Ti4HfSe10 (P-3m1, #164), ε_biax = -0.75% in the (0001) plane by PBE+D3(BJ) -> lattice constant a 3.508 Å, lattice constant c 29.51 Å, density 6.125 g/cm³, mean distance to the nearest neighbour 2.563 Å, shortest distance from Hf to its first shell of neighbours 2.630 Å, longest distance from Hf to its first shell of neighbours 2.630 Å
RuSrO3 (I4/mcm, #140) by DFT-PBE -> lattice constant a 5.560 Å, lattice constant c 8.045 Å, density 6.322 g/cm³, mean distance to the nearest neighbour 2.116 Å, shortest distance from O to its first shell of neighbours 2.000 Å, longest distance from O to its first shell of neighbours 2.011 Å; vs measured: RuSrO3 (orthorhombic, Pnma): density = 6.484 g/cm³